stannite-type Cu<sub>2</sub>CdSnTe<sub>4</sub>, Fe<sub>Cu</sub>, dopant: Fe, 12.5% by PBEsol+DMFT => largest lasting moment of a d shell in the paramagnet 2.845 μB, largest instantaneous moment of a d shell 2.913 μB
tetragonal Rb<sub>4</sub>RhO<sub>5</sub> in #79, N<sub>O</sub> (site 1 of 2), 1/15 substitution by PBEsol+DMFT => largest lasting moment of a d shell in the paramagnet 1.730 μB, largest instantaneous moment of a d shell 2.189 μB
rhombohedral Ta<sub>2</sub>CrFe<sub>3</sub> in #166, Fe<sub>Cr</sub> (q = 0), 24 atoms per supercell by PBEsol+DMFT => largest lasting moment of a d shell in the paramagnet 0.775 μB, largest instantaneous moment of a d shell 2.082 μB
Ti6O2N in P42/mnm by PBEsol+DMFT => largest lasting moment of a d shell in the paramagnet 0.115 μB, largest instantaneous moment of a d shell 1.586 μB, mass enhancement of the quasiparticles 1.218
A15 V<sub>3</sub>Al by PBEsol+DMFT => largest lasting moment of a d shell in the paramagnet 0.475 μB, largest instantaneous moment of a d shell 1.951 μB
monoclinic Cr<sub>7</sub>Se<sub>8</sub> in #12 by PBEsol+DMFT => largest lasting moment of a d shell in the paramagnet 3.706 μB, largest instantaneous moment of a d shell 3.884 μB
ScCoP in P31m, neutral P vacancy (next to 6 Co and 3 Sc), 27-atom cell by PBEsol+DMFT => largest lasting moment of a d shell in the paramagnet 0.513 μB, largest instantaneous moment of a d shell 1.465 μB
cubic SmRh<sub>2</sub> in #227, Cu<sub>Rh</sub>, dopant: Cu, 25% by PBEsol+DMFT => largest lasting moment of a d shell in the paramagnet 0.071 μB, largest instantaneous moment of a d shell 1.215 μB
Cr5Al in P4/mmm by PBEsol+DMFT => largest lasting moment of a d shell in the paramagnet 1.107 μB, largest instantaneous moment of a d shell 2.357 μB, mass enhancement of the quasiparticles 1.956
hexagonal MnFe<sub>2</sub>Ni(11-20) slab in #187, film thickness 6.1 Å by PBEsol+DMFT => largest lasting moment of a d shell in the paramagnet 3.064 μB, largest instantaneous moment of a d shell 3.373 μB
NiAuIn<sub>2</sub>, (11-20) thin film, film thickness ~8 Å by PBEsol+DMFT => largest lasting moment of a d shell in the paramagnet 0.057 μB, largest instantaneous moment of a d shell 0.948 μB, mass enhancement of the quasiparticles 1.135
tetragonal VFe<sub>4</sub>S<sub>4</sub> in #87 by PBEsol+DMFT => largest lasting moment of a d shell in the paramagnet 0.849 μB, largest instantaneous moment of a d shell 1.916 μB, mass enhancement of the quasiparticles 2.214
monoclinic AgCoF<sub>4</sub> in #10 by PBEsol+DMFT => largest lasting moment of a d shell in the paramagnet 2.854 μB, largest instantaneous moment of a d shell 2.882 μB
β-MoSi<sub>2</sub>, Ca<sub>Mo</sub>, 1/9 substitution by PBEsol+DMFT => largest lasting moment of a d shell in the paramagnet 0.086 μB, largest instantaneous moment of a d shell 1.699 μB
MgNi in P63/mmc by PBEsol+DMFT => largest lasting moment of a d shell in the paramagnet 0.101 μB, largest instantaneous moment of a d shell 0.918 μB, mass enhancement of the quasiparticles 1.371
tetragonal La<sub>4</sub>CoTe<sub>2</sub>(100) slab in #139, film thickness 4.8 Å by PBEsol+DMFT => largest lasting moment of a d shell in the paramagnet 0.072 μB, largest instantaneous moment of a d shell 1.415 μB, mass enhancement of the quasiparticles 1.022
orthorhombic NiMoO<sub>4</sub>(110) slab in #63, film thickness 9.4 Å by PBEsol+DMFT => largest lasting moment of a d shell in the paramagnet 1.797 μB, largest instantaneous moment of a d shell 1.859 μB
tetragonal FePt<sub>6</sub>Cu in #123, Zn<sub>Fe</sub>, 1/4 substitution by PBEsol+DMFT => largest lasting moment of a d shell in the paramagnet 2.852 μB, largest instantaneous moment of a d shell 3.001 μB
orthorhombic SrFe<sub>2</sub>NAs in #63, Ni<sub>As</sub>, 1/6 substitution by PBEsol+DMFT => largest lasting moment of a d shell in the paramagnet 2.267 μB, largest instantaneous moment of a d shell 2.645 μB
orthorhombic Ag<sub>2</sub>TeSe<sub>4</sub> in #55, vanadium atom occupying a Te lattice site, 1/4 substitution by PBEsol+DMFT => largest lasting moment of a d shell in the paramagnet 2.172 μB, largest instantaneous moment of a d shell 2.590 μB
monoclinic HfNb<sub>2</sub>Si<sub>2</sub>C<sub>5</sub> in #8, Ta<sub>Nb</sub> (site 2 of 2), 1/6 substitution by PBEsol+DMFT => largest lasting moment of a d shell in the paramagnet 0.108 μB, largest instantaneous moment of a d shell 1.619 μB
LiTaCoAl in F-43m by PBEsol+DMFT => largest lasting moment of a d shell in the paramagnet 0.050 μB, largest instantaneous moment of a d shell 1.413 μB
CrRu5Si4 in P4/mmm, neutral Cr vacancy, 40-atom cell by PBEsol+DMFT (remark: not the ground state) => largest lasting moment of a d shell in the paramagnet 1.931 μB, largest instantaneous moment of a d shell 2.701 μB
orthorhombic SrV<sub>2</sub>O<sub>5</sub> in #59 by PBEsol+DMFT => largest lasting moment of a d shell in the paramagnet 0.996 μB, largest instantaneous moment of a d shell 1.582 μB
tetragonal V<sub>2</sub>MoSi in #131 by PBEsol+DMFT => largest lasting moment of a d shell in the paramagnet 0.144 μB, largest instantaneous moment of a d shell 1.857 μB, mass enhancement of the quasiparticles 1.215
hexagonal Mn<sub>3</sub>CdGe<sub>2</sub> in #191 by PBEsol+DMFT => largest lasting moment of a d shell in the paramagnet 2.865 μB, largest instantaneous moment of a d shell 3.153 μB
trigonal Mn<sub>3</sub>Se<sub>4</sub>Te<sub>2</sub> in #156, S<sub>Se</sub> (site 3 of 4), 1/16 substitution by PBEsol+DMFT => largest lasting moment of a d shell in the paramagnet 3.246 μB, largest instantaneous moment of a d shell 3.468 μB
SrCo2Ga9 in P6/mmm, Fe substituting for Co, 1 in 4 by PBEsol+DMFT => largest lasting moment of a d shell in the paramagnet 0.211 μB, largest instantaneous moment of a d shell 1.669 μB
trigonal VPt<sub>3</sub>S<sub>8</sub> in #164, Bi<sub>Pt</sub> (site 1 of 2), 1/9 substitution by PBEsol+DMFT => largest lasting moment of a d shell in the paramagnet 1.239 μB, largest instantaneous moment of a d shell 2.056 μB
trigonal CsAgRuBr<sub>6</sub> in #149 by PBEsol+DMFT => largest lasting moment of a d shell in the paramagnet 1.718 μB, largest instantaneous moment of a d shell 2.121 μB
ReO3-type TiF<sub>3</sub> by PBEsol+DMFT => largest lasting moment of a d shell in the paramagnet 0.973 μB, largest instantaneous moment of a d shell 1.210 μB
hexagonal La<sub>3</sub>MnGa<sub>3</sub>Ge<sub>2</sub>(10-10) slab in #189, film thickness 12.4 Å by PBEsol+DMFT (remark: not the ground state) => largest lasting moment of a d shell in the paramagnet 2.925 μB, largest instantaneous moment of a d shell 3.219 μB